Computed values

Calculations on Se_O in indium gallium zinc oxide in P2/m (Ga and Zn ordered in rows, charge 0, on the O site with 1 Ga at 1.94 Å and 3 In at 2.21 to 2.23 Å, atom: O with 2 Ga at 1.90 to 1.92 Å and 2 Zn at 2.05 Å, 4.2 Å from the defect) with r2SCAN ΔSCF (remark: such values missed their lab check) yield an oxygen 1s core-electron binding energy minus its value at the same site in the defect-free lattice of 0.32 eV, an O 1s core-level shift with respect to the site-averaged pristine bulk value of 0.39 eV, an initial-state contribution to the O 1s core-level shift relative to the same site in the perfect crystal of 0.28 eV and a core-hole screening component of the oxygen 1s XPS chemical shift vs. the same crystallographic site in the defect-free crystal of 0.04 eV.
With r2SCAN ΔSCF on r2SCAN+rVV10 geometries, we obtain for an O atom (in C2H4O; bonded to C, and to Si of the surface; accepting an H bond from O) of reacted MeCHO (turned into C3H7O (with CH3 from the slab, on Si)) on silylated SiO2 (α-cristobalite, (101) face) with 2.4 –OSi(CH₃)₃ and 2.4 residual OH per nm² (areal coverage of 0.61 per square nanometer) (remark: not checked against measurements; one of several forms of this termination; other products may be lower) a core-level O 1s binding-energy shift (relative to O bonded to C in gaseous MeCHO) of -1.50 eV, an initial-state part of the O 1s shift (relative to O bonded to C in gaseous MeCHO) of -0.07 eV and a final-state (screening) part of the O 1s shift (relative to O bonded to C in gaseous MeCHO) of -1.43 eV.
With LAK ΔSCF on r2SCAN geometries, we obtain for an O atom (of a hydroxyl; neighbours In at 2.19 Å (which has 7 O), In at 2.29 Å (4 O), In at 2.43 Å (5 O); H at 1.000 Å; 1.0 Å from the defect) at interstitial H (charge -1; as a hydroxyl; nearest metals In at 2.5 Å, Zn at 2.6 Å, In at 2.7 Å, In at 2.9 Å and In at 2.9 Å) in a-InZnO (In:Zn = 2:1) (remark: a learned potential made the glass; it may ionize in a larger cell; metals trap two of the electrons, and in HSE06 such forms are almost never as stable as charge +1; includes a lasting rearrangement of the glass; without the cell's charged background, about 0.2 eV higher per unit of positive charge) an O 1s core-level binding energy shift relative to the O average in the defect-free film of 0.65 eV.
Calculations on an O atom (in ClMoO2; bonded to Mo, and to La of the surface; accepting an H bond from O) of the adsorbed product of the step O-H* + MoO2Cl2 → O-MoO2Cl* + HCl on hydroxyl-covered hexagonal La2O3(0001) bearing 10.0 OH groups per square nanometer (areal coverage of 0.83 per square nanometer) with HSE06 ΔSCF on r2SCAN+rVV10 geometries (remark: not checked against measurements; one of several forms of this termination; the surface is metastable, as it has a lower form; the product may have lower forms; a little less sure, as it converged slowly) yield a chemical shift ΔE_b of the oxygen 1s binding energy relative to oxygen bonded to molybdenum in MoO2Cl2 vapour of -4.14 eV.
Calculations on an O atom (bonded to C, and to Mo of the surface) of intact adsorbed tricarbonyl(1,3-cyclohexadiene)ruthenium on O(2×1)/Mo(110) with threefold-hollow adsorption at θ_O = 0.5 (areal coverage of 0.89 per square nanometer) with RPBE ΔSCF on r2SCAN+rVV10 geometries (remark: not checked against measurements; at best metastable, as a reacted form is lower) yield a core-level O 1s binding-energy shift (relative to O bonded to C in gaseous Ru(chd)(CO)3, after adding the adsorbate-free surface's work function) of -2.83 eV.
With LAK ΔSCF on r2SCAN geometries, we obtain for an O atom (neighbours Ga at 1.85 Å (which has 4 O), Ga at 1.92 Å (5 O), Zn at 1.99 Å (4 O)) in In-Ga-Zn oxide (amorphous, 2:1:2 metal atomic ratio) (defect-free, melt-quenched sample 3) (remark: not checked against measurements; a learned potential made the glass) an O 1s core-level binding energy shift relative to the O average in the defect-free film of 0.00 eV.
With r2SCAN ΔSCF on r2SCAN+rVV10 geometries, we obtain for an O atom (in CO; bonded to C, and to Ti of the surface) of reacted CoCp(CO)2 (split into C5H5Co (on Si and Ti), CO (on Ti) and CO (on Si and Ti)) on bare C54-phase TiSi2(001) (areal coverage of 0.64 per square nanometer) (remark: not checked against measurements; the thin slab distorts; the surface is metastable, as it has a lower form; other products may be lower) a core-level O 1s binding-energy shift (relative to O bonded to C in gaseous CoCp(CO)2, after adding the adsorbate-free surface's work function) of -4.69 eV, an initial-state part of the O 1s shift (relative to O bonded to C in gaseous CoCp(CO)2, after adding the adsorbate-free surface's work function) of -1.52 eV and a final-state (screening) part of the O 1s shift (relative to O bonded to C in gaseous CoCp(CO)2, after adding the adsorbate-free surface's work function) of -3.17 eV.
Calculations on an O atom (in C4H12HfO4; bonded to C and Hf; one of 2 alike) of reacted Hf(OMe)4 (turned into C4H12FHfO4 (with F from the slab, on Si)) on β-Si3N4(0001) with 6.0 F and 6.0 NH per nm² (areal coverage of 0.67 per square nanometer) with HSE06 ΔSCF on r2SCAN+rVV10 geometries (remark: not checked against measurements; other products may be lower) yield an O 1s BE shift (ref. O bound to C and Hf in Hf(OMe)4 vapor) of -0.71 eV.
With PBEsol ΔSCF on r2SCAN+rVV10 geometries, we obtain for an O atom (in CO; bonded to C) of reacted CO (inserted into a surface Si-Si bond) on F/Si(100)-(2×1) (1 ML, one F per dimer atom) (areal coverage of 0.85 per square nanometer) (remark: not checked against measurements; other products may be lower; less sure, as electrons probably drifted into a level that the hole pulls down) a chemical shift ΔE_b of the oxygen 1s binding energy relative to oxygen bonded to carbon in CO vapour of -5.75 eV.
Calculations on an O atom (bonded to 1 Zr at 1.89 Å and 1 Hf at 1.94 Å with an angle of 124°; 5.1 Å from the defect's centre; 0.1 Å into the orthorhombic Hf0.5Zr0.5O2 from the interface) at an O vacancy (charge 0; 0.7 Å into the amorphous SiO2 from the interface) in a stack of Hf0.5Zr0.5O2 (orthorhombic, (100) orientation) on SiO2 (amorphous) with r2SCAN ΔSCF on HSE06 geometries (remark: atoms' shifts narrowly missed their lab check; one small model of the interface; the alloy is an ordered stand-in; atoms move off their sites; not converged with the cell's size) yield a core-level O 1s binding-energy shift (relative to the mean line inside the orthorhombic Hf0.5Zr0.5O2 without the defect) of -0.99 eV.
Calculations on an O atom (of a hydroxyl; neighbours In at 2.10 Å (which has 4 O), In at 2.26 Å (6 O); H at 0.979 Å; 0.98 Å from the defect) at interstitial H (charge +1; as a hydroxyl; nearest metals Zn at 2.5 Å, Zn at 2.6 Å, In at 2.6 Å, In at 2.6 Å and In at 2.8 Å) in In-Ga-Zn oxide (amorphous, 5:1:6 metal atomic ratio) with HSE06 ΔSCF on r2SCAN geometries (remark: a learned potential made the glass; without the cell's charged background, about 0.2 eV higher per unit of positive charge) yield an O 1s core-level binding energy shift relative to the O average in the defect-free film of 1.88 eV.
Calculations on the Al_Hf–Al_Hf pair in monoclinic hafnium(IV) oxide in P2_1/c (charge -2, atom: O with 1 Al at 1.92 Å and 2 Hf at 2.11 to 2.15 Å, 1.9 Å from the defect) with HSE06 ΔSCF on r2SCAN geometries (remark: such values missed their lab check) yield an oxygen 1s core-electron binding energy minus its value at the same site in the defect-free lattice of -1.08 eV and an O 1s core-level shift with respect to the site-averaged pristine bulk value of -0.82 eV.
With HSE06 ΔSCF on r2SCAN geometries, we obtain for Mo_Zr in monoclinic zirconium(IV) oxide in P2_1/c (charge +2, atom: O with 1 Mo at 1.83 Å and 2 Zr at 2.25 to 2.31 Å, 1.8 Å from the defect) (remark: such values missed their lab check) an oxygen 1s core-electron binding energy minus its value at the same site in the defect-free lattice of 1.47 eV and an O 1s core-level shift with respect to the site-averaged pristine bulk value of 1.22 eV.
Calculations on an O atom (bonded to 4 Hf at 2.05 to 2.69 Å; 2.1 Å from the defect's centre; 3.4 Å into the amorphous HfO2 from the electrode's outer plane) at an O vacancy (2.2 Å into the amorphous HfO2 from the electrode's outer plane) in a stack of metal-insulator-metal structure with Ru(0001) electrodes and an amorphous HfO2 dielectric with r2SCAN ΔSCF (remark: atoms' shifts narrowly missed their lab check; one small model of the interface; the stack has a lower, rebuilt form; includes a wider rearrangement of the stack; the shift's zero is unsure by a few tenths of an eV) yield an O 1s core-level shift relative to the mean binding energy 3 to 5.5 Å from the metal in defect-free amorphous HfO2 of -0.05 eV.
Calculations on an O atom (neighbours Ga at 1.85 Å (which has 4 O), Ga at 1.88 Å (5 O), Zn at 2.02 Å (4 O)) in a-GaZnO (Ga:Zn = 5:1) (defect-free, melt-quenched sample 1) with r2SCAN ΔSCF (remark: not checked against measurements; a learned potential made the glass) yield an O 1s core-level binding energy shift relative to the O average in the defect-free film of -0.14 eV.
With HSE06 ΔSCF on r2SCAN geometries, we obtain for an O atom (neighbours Zn at 1.85 Å (which has 3 O), Zn at 1.90 Å (4 O), Zn at 1.94 Å (4 O); 2.64 Å from the defect) at an O vacancy holding one H (charge +1; as H on metal; the missing O was bonded to 1 In, 1 Ga and 1 Zn; nearest metals Ga at 2.0 Å, Zn at 2.3 Å, In at 2.7 Å, Zn at 3.3 Å and Zn at 3.5 Å) in In-Ga-Zn oxide (amorphous, 1:3:6 metal atomic ratio) (remark: not checked against measurements; a learned potential made the glass; includes a lasting rearrangement of the glass; without the cell's charged background, about 0.2 eV higher per unit of positive charge) an O 1s core-level binding energy shift relative to the O average in the defect-free film of -0.10 eV.
Calculations on an O atom (bonded to C, and to Al of the surface) of intact adsorbed HCOOH on a-Al2O3 with F coverage of 7.2 nm⁻² (areal coverage of 0.90 per square nanometer) with r2SCAN ΔSCF on r2SCAN+rVV10 geometries (remark: not checked against measurements; one small patch, and a learned potential made the glass; the surface is metastable, as it has a lower form) yield a chemical shift ΔE_b of the oxygen 1s binding energy relative to oxygen bonded to carbon in HCOOH vapour of 1.61 eV, an O 1s initial-state shift vs. C-bound O in HCOOH(g) of 2.68 eV and a core-hole screening part of the O 1s CLS relative to O bonded to C in an isolated HCOOH molecule of -1.07 eV.
With r2SCAN ΔSCF on HSE06 geometries, we obtain for an O atom (bonded to 1 Zn at 1.89 Å, 1 Mg at 1.98 Å and 1 In at 2.05 Å; bonded to the added Mg; 2.1 Å into the amorphous InGaZnO4 from the interface) at Mg on Ga's site with added H (charge 0; 4.3 Å into the amorphous InGaZnO4 from the interface) in a stack of model 2 of the amorphous SiO2/amorphous InGaZnO4 heterostructure (remark: atoms' shifts narrowly missed their lab check; one small model of the interface) a XPS binding-energy shift of O 1s from the same atom's defect-free value of -0.83 eV.
Calculations on an O atom (bonded to 1 H at 0.97 Å and 2 Hf at 2.19 Å; bonded to the added H; 0.7 Å into the monoclinic HfO2 from the interface) at an O vacancy with added 2 H (charge +4; 1.6 Å into the monoclinic HfO2 from the interface) in a stack of m-HfO2(001) on a-SiO2 with PBEsol ΔSCF on HSE06 geometries (remark: atoms' shifts narrowly missed their lab check; one small model of the interface; the passivant doesn't stay bonded at the defect) yield an O 1s core-electron binding energy (CEBE) minus its mean inside the monoclinic HfO2 without the defect of 2.72 eV, an initial-state O 1s binding-energy shift with respect to the mean peak position inside the monoclinic HfO2 without the defect of 1.89 eV and a final-state component of the O 1s CLS vs. the mean line in the interior of pristine m-HfO2 of 0.83 eV.
Calculations on the F_O–Ga_In pair in c-diindium trioxide (charge +1, on the In site with 6 O at 2.13 to 2.23 Å, atom: O with 1 Ga at 2.00 Å and 3 In at 2.22 to 2.30 Å, 2.0 Å from the defect) with PBEsol ΔSCF on r2SCAN geometries (remark: such values missed their lab check) yield a ΔBE(O 1s) vs. defect-free bulk of 0.54 eV.
With HSE06 ΔSCF on r2SCAN geometries, we obtain for an O atom (neighbours Ga at 1.86 Å (which has 4 O), In at 2.06 Å (5 O), In at 2.17 Å (3 O); 3.22 Å from the defect) at an O vacancy (charge 0; the missing O was bonded to 3 In; nearest metals In at 1.4 Å, In at 2.1 Å, In at 2.2 Å, In at 3.2 Å and In at 3.6 Å) in amorphous In-Ga-Zn oxide (In:Ga:Zn = 10:1:1) (remark: not checked against measurements; a learned potential made the glass) an O 1s core-level binding energy shift relative to the O average in the defect-free film of 0.55 eV.
Calculations on the Va_Ti–H_i pair in rutile titanium(IV) oxide (charge -3, atom: O with 1 H at 0.98 Å and 2 Ti at 1.97 to 2.01 Å, 1.0 Å from the defect) with r2SCAN ΔSCF (remark: such values missed their lab check) yield a ΔBE(O 1s) vs. defect-free bulk of 1.09 eV, an initial-state contribution to the O 1s core-level shift relative to the perfect crystal of 0.17 eV and a core-hole screening component of the oxygen 1s XPS chemical shift vs. the defect-free crystal of 0.92 eV.
With PBEsol ΔSCF on r2SCAN geometries, we obtain for the Ga_Zn–N_O pair in wurtzite zinc monoxide (charge 0, atom: O with 1 Ga at 1.90 Å and 3 Zn at 2.00 to 2.03 Å, 1.9 Å from the defect) (remark: such values missed their lab check) a ΔBE(O 1s) vs. defect-free bulk of 0.41 eV.
With PBEsol ΔSCF on HSE06 geometries, we obtain for an O atom (bonded to 2 Si at 1.63 to 1.66 Å with an angle of 130°; 3.4 Å from the defect's centre; 0.8 Å into the amorphous SiO2 from the interface) at a Si dangling bond (backed by three Si) (charge 0; spin moment 1 μB; 0.9 Å into the Si from the interface) in a stack of structural model 3 of SiO2 on (001)-oriented Si (remark: atoms' shifts narrowly missed their lab check; one small model of the interface; the mean of any spin-split line) a XPS binding-energy shift of O 1s from the same atom's defect-free value of -0.02 eV.